Calculated properties

We ran HSE06+D3(BJ) on Zr$_3$PTe$_{14}$ (P1) (two solute atoms far from each other) and found that its computed HOMO-LUMO gap is 0.000 eV.

We ran PBEsol+DMFT on a Fe dopant on a Cu site in CuRhSe$_4$ (P2/m) (substitution level 1/4) and found that its maximum long-time d-shell magnetic moment in the paramagnetic phase is 2.810 μ_B and its max. instantaneous d moment is 2.962 μ_B.

We ran MACE-MPA-0 (machine-learned potential) on PtCo$_2$Ti (P4/mmm) and found that its shear modulus (VRH average) is 114.8 GPa, its isotropic Young's modulus in the Voigt–Reuss–Hill (VRH) scheme is 293.8 GPa, its elastic modulus C$_{11}$ is 349.3 GPa, its elastic modulus C$_{12}$ is 172.1 GPa, its elastic modulus C$_{13}$ is 170.4 GPa and its elastic modulus C$_{33}$ is 287.6 GPa.

We ran r2SCAN on GaHf$_3$C$_2$ (P6$_3$/mmc) and found that its unit-cell parameter a is 3.291 angstrom and its c is 19.19 angstrom.

We ran r2SCAN on a (110) slab of Ti$_2$La$_2$O$_7$ (film thickness ~12 Å, plane indexed on the ordered lattice, Se replacing the outermost O atoms) and found that its ionisation energy is 6.47 eV.

We ran r2SCAN on the (100) surface of FePd2Ni5 (I4/mmm) (3.6 Å film) and found that its net magnetization is 0.99 Bohr magnetons per atom.

When the (100) surface of La2FeAlO6 (I4/m) (10.8 Å film) is calculated with HISS (remark: not the ground state; doubtful: the result may have an error that comes from the set-up or the analysis), the largest single-site spin moment (m$_{max}$) is 4.197 μ_B.

When a neutral interstitial B atom in CuSr (Pnma) (32 atoms/cell) is calculated with r2SCAN+SOC, the electronic density of states near the Fermi level (within about 0.4 eV) is 0.554 states/eV per atom.

We ran OFR2 on In substituting for Cr in C15 NbCr2 (Fd-3m) (1 in 16) and found that its substitution energy E$_{sub}$ is 1.02 eV.

When a Ta dopant on a Nb site in NbTi$_3$N$_4$ (Pm$\bar{3}$m) (substitution level 1/4) is calculated with r2SCAN, the electronic density of states near the Fermi level (within about 0.4 eV) is 0.436 states/eV per atom.

When a neutral missing Bi atom in Al$_2$Bi$_2$SrO$_7$ (R32) (48 atoms/cell) is calculated with r2SCAN, the net spin magnetisation per cell is 3 μ_B and the largest single-site spin moment (m$_{max}$) is 0.733 μ_B.

We ran MS2 on AgPt$_6$Zr (P4/mmm) and found that its electronic density of states near the Fermi level (within about 0.4 eV) is 0.767 states/eV per atom.

We ran PBEsol on Al substituting for Ge in SnPtGe (F-43m) (1 in 8) (remark: doubtful) and found that its electronic density of states near the Fermi level (within about 0.4 eV) is 0.349 states/eV per atom.

When the (100) surface of CsKS (P4/nmm) (12.6 Å film) is calculated with PBEsol, the ionisation energy is 2.99 eV.

When a neutral In vacancy (site 1 of 4) in In4Ga3AlP8 (Pm) (32-atom cell, from the pure elements) is calculated with LDA (remark: doubtful: it includes the strain energy of another functional's geometry), the E$_f$ is 4.03 eV.

We ran r2SCAN on a neutral interstitial H atom in Al$_{12}$NiRu (Amm2) (28 atoms/cell) and found that its maximum host-atom displacement Δr$_{max}$ is 0.158 angstrom.